formula & space group & system & theory & remark & result \\
\hline
ScInGaN3 & Cm, monoclinic & - & PBEsol0 & - & calculated VBM–CBM gap 3.23 eV \\
HfSe2 & - & sheet, two layers, parallel, Se over Se & LDA & - & valence band maximum below the vacuum level 6.44 eV \\
HfZrTi2O8 & P21, monoclinic & superlattice period 2 + 2 & PBE & - & calculated VBM–CBM gap 2.67 eV \\
Ti4Ta2AlCrC4 & P-6m2, hexagonal & superlattice period 1 + 1 & r²SCAN & - & magnetic moment 0.23 μB/atom \\
germanium carbide & - & 2D sheet, parallel bilayer, C-on-Ge stacking & SCAN & doubtful & E_vac − E_CBM 2.93 eV \\
Si2CGe & Pmn21, orthorhombic & - & LDA & - & N(E) within ~0.4 eV of E_F 0.048 states/eV per atom \\
BiSbSeTe2 & - & 2D sheet, double layer, interlayer rotation 180°, Te at the Sb top site & r²SCAN+rVV10 & doubtful & valence band maximum below the vacuum level 4.99 eV \\
CoNi3Al4Si4 & P21/m, monoclinic & superlattice period 4 + 4 & MACE-MPA-0 (machine-learned potential) & - & heat of formation -0.45 eV/atom \\